First-principles data

With DFT (r2SCAN), we obtain for SrNi₃Au₂ (P6/mmm, hexagonal) an imaginary part of the interband dielectric function at 0.5 eV of 65, an imaginary part of the interband dielectric function at 0.75 eV of 27, an imaginary part of the interband dielectric function at 1 eV of 27, an imaginary part of the interband dielectric function at 1.25 eV of 26, an imaginary part of the interband dielectric function at 1.5 eV of 26 and an imaginary part of the interband dielectric function at 2 eV of 17.
With DFT (r2SCAN), we obtain for ScZr₃N (Pm-3m, cubic) an imaginary part of the interband dielectric function at 3 eV of 19 and an imaginary part of the interband dielectric function at 5 eV of 6.0.
Calculations on Hf₅In₄Al (P4/mmm, tetragonal) with DFT (r2SCAN) yield an imaginary part of the interband dielectric function at 3 eV of 16 and an imaginary part of the interband dielectric function at 5 eV of 11.
Calculations on In₃Te (P6₃/mmc, hexagonal) with r2SCAN+rVV10 yield an imaginary part of the interband dielectric function at 3 eV of 16 and an imaginary part of the interband dielectric function at 5 eV of 3.6.
Calculations on In5Ga2Bi5 (C2/m) with r2SCAN+rVV10 yield an imaginary part of the interband dielectric function at 0.5 eV of 147, an imaginary part of the interband dielectric function at 0.75 eV of 95, an imaginary part of the interband dielectric function at 1 eV of 68, an imaginary part of the interband dielectric function at 1.25 eV of 53, an imaginary part of the interband dielectric function at 1.5 eV of 39 and an imaginary part of the interband dielectric function at 2 eV of 23.
With DFT (r2SCAN), we obtain for La₃Pt₂Zn₂Si₄ (Immm, orthorhombic) an imaginary part of the interband dielectric function at 3 eV of 14 and an imaginary part of the interband dielectric function at 5 eV of 8.4.
With DFT (r2SCAN), we obtain for Ba2RhPdGa6 (R-3m) an imaginary part of the interband dielectric function at 3 eV of 13 and an imaginary part of the interband dielectric function at 5 eV of 5.9.
With DFT (r2SCAN), we obtain for Sr₅Pt₂Zn₅ (C2/m, monoclinic) an imaginary part of the interband dielectric function at 0.5 eV of 68, an imaginary part of the interband dielectric function at 0.75 eV of 51, an imaginary part of the interband dielectric function at 1 eV of 36, an imaginary part of the interband dielectric function at 1.25 eV of 21, an imaginary part of the interband dielectric function at 1.5 eV of 15 and an imaginary part of the interband dielectric function at 2 eV of 8.9.
Calculations on Zr5TaRu6 (Immm) with DFT (r2SCAN) yield an imaginary part of the interband dielectric function at 3 eV of 21 and an imaginary part of the interband dielectric function at 5 eV of 14.
Calculations on YMg9Zn2 (I41/amd) with DFT (r2SCAN) yield an imaginary part of the interband dielectric function at 3 eV of 8.7 and an imaginary part of the interband dielectric function at 5 eV of 1.6.
With DFT (r2SCAN), we obtain for Sr₂Mg₃In₄Al (P-4m2, tetragonal) an imaginary part of the interband dielectric function at 3 eV of 14 and an imaginary part of the interband dielectric function at 5 eV of 2.9.
Calculations on ThRu2Si2 (I4/mmm) with DFT (r2SCAN) yield an imaginary part of the interband dielectric function at 3 eV of 12 and an imaginary part of the interband dielectric function at 5 eV of 13.
With DFT (r2SCAN), we obtain for Rh4PtZn2Sn (P4/mmm) an imaginary part of the interband dielectric function at 3 eV of 14 and an imaginary part of the interband dielectric function at 5 eV of 6.4.
Calculations on RuPt₄ (R-3m, rhombohedral) with DFT (r2SCAN) yield an imaginary part of the interband dielectric function at 3 eV of 12 and an imaginary part of the interband dielectric function at 5 eV of 4.9.
Calculations on Sc4Ni3Pt (R-3m) with DFT (r2SCAN) yield an imaginary part of the interband dielectric function at 0.5 eV of 24, an imaginary part of the interband dielectric function at 0.75 eV of 19, an imaginary part of the interband dielectric function at 1 eV of 13, an imaginary part of the interband dielectric function at 1.25 eV of 8.2, an imaginary part of the interband dielectric function at 1.5 eV of 7.5 and an imaginary part of the interband dielectric function at 2 eV of 6.7.
With DFT (r2SCAN), we obtain for YRhGe (Pnma) an imaginary part of the interband dielectric function at 0.5 eV of 35, an imaginary part of the interband dielectric function at 0.75 eV of 33, an imaginary part of the interband dielectric function at 1 eV of 29, an imaginary part of the interband dielectric function at 1.25 eV of 23, an imaginary part of the interband dielectric function at 1.5 eV of 18 and an imaginary part of the interband dielectric function at 2 eV of 15.